Calculated properties

When Sr2CuAuAl4 (space group Amm2) is calculated with DFT (r2SCAN), the magnitude of CQ(Au) is 174 MHz and the highest-frequency Au NQR line is 101 MHz.

We ran DFT (r2SCAN) on the neutral magnesium vacancy in YMg2Ni9 (space group R-3m) (Mg-rich limit) (remark: ends as Ni on Mg's site, 4.4 Å from a vacancy of Ni) and found that its total magnetic moment change ΔM is 1.3 Bohr magnetons.

When the 197Au Mössbauer effect in TlAuVCl6 (space group P1) is calculated with r2SCAN+rVV10, the Au quadrupole splitting is -3.91 mm/s, the electric field gradient (EFG) Vzz at gold nuclei is -36.3 ×10²¹ V/m² and the asymmetry parameter of the electric field gradient at Au is 0.30.

When YMgCo2Ge2 (space group P-3m1) is calculated with r2SCAN+SOC, the magnetocrystalline anisotropy coefficient is -0.34 MJ/m³ and the anisotropy energy E_ani is -0.10 meV per magnetic atom.

When free carriers (electrons) in CaIn2P2 (space group P6_3/mmc) is calculated with HSE06+SOC, the 300 K Seebeck coefficient when doped to 1e+18 carriers per cubic centimeter is -420 μV K⁻¹, the 300 K Seebeck coefficient when doped to 1e+19 carriers per cubic centimeter is -229 μV K⁻¹, the 300 K Seebeck coefficient when doped to 1e+20 carriers per cubic centimeter is -91 μV K⁻¹ and the 300 K Seebeck coefficient when doped to 1e+21 carriers per cubic centimeter is -53 μV K⁻¹.

When the hydrogen interstitial in a-O66.67Ti33.33 (site-averaged, EF at the VBM, chemical potential referenced to molecular H2) is calculated with hybrid DFT (HSE06) (remark: this method failed its lab check; a learned potential made the glass; the carrier often lies away from the defect), the formation energy for q = -1 is 3.59 eV.

When CuAl3As2Se2 (space group P-4m2) is calculated with HSE06+SOC, the conductivity-to-relaxation-time ratio (undoped, a direction, 900 K) is 5.6e-05 ×10¹⁸ per Ω m s and the undoped electrical conductivity over relaxation time along the c axis at 900 K is 2e-05 ×10¹⁸ per Ω m s.

We ran DFT (r2SCAN) on the 197Au Mössbauer effect in Sr2Pt3AuSn4 (space group P-4m2) and found that its Au quadrupole splitting is 0.35 mm/s, its electric field gradient (EFG) Vzz at gold nuclei is 3.29 ×10²¹ V/m² and its asymmetry parameter of the electric field gradient at Au is 0.00.

When a manganese-for-germanium substitution in In2GeS4 (space group Pnma) (under the most favorable growth conditions for the defect) is calculated with r2SCAN with HSE06 band edges, the formation energy at the VBM for charge state 0 is 0.66 eV.

When BaRuV2O8 (space group C2/m) is calculated with DFT (r2SCAN), the O 2p PDOS per atom integrated over occupied states is 4.8 and the occupied O 2p band center relative to the valence band maximum is -3.98 eV.

When Ca3Ga5 (space group Cmcm) is calculated with HSE06+SOC, the undoped thermopower at 600 K with ∇T along a is 7 μV K⁻¹, the Seebeck coefficient along b at zero doping and T = 300 K is 3 μV K⁻¹ and the Seebeck coefficient along b at zero doping and T = 600 K is 7 μV K⁻¹.

When RhGa on AlGaSb2(001) is calculated with DFT (r2SCAN), the interface energy is 0.68 J m-2.

We ran HSE06+SOC on free carriers (electrons) in 10H-silicon carbide (space group P3m1) and found that its 900 K Seebeck coefficient when doped to 1e+18 carriers per cubic centimeter is -642 μV K⁻¹, its 900 K Seebeck coefficient when doped to 1e+19 carriers per cubic centimeter is -444 μV K⁻¹, its 900 K Seebeck coefficient when doped to 1e+20 carriers per cubic centimeter is -250 μV K⁻¹ and its 900 K Seebeck coefficient when doped to 1e+21 carriers per cubic centimeter is -84 μV K⁻¹.

When V2O5 (vanadia) (space group Cc) (temperature: 300 K) is calculated with DFT (r2SCAN), the frequency at which the normalised accumulated lattice thermal conductivity for 100 nm crystallites reaches 50% is 65 1/cm and the frequency at which the normalised accumulated lattice thermal conductivity for 100 nm crystallites reaches 90% is 304 1/cm.

When the cubic C(100)/BaSrTi2O6(110) [perovskite (100)] interface is calculated with r2SCAN+rVV10, the interface dipole Δ is 0.91 eV.

We ran hybrid DFT (HSE06) on a palladium-for-silicon substitution in a-N40O20Si40 (remark: this method failed its lab check in oxides; a learned potential made the glass) and found that its SD of the (0/-1) level above EV over sites is 0.44 eV.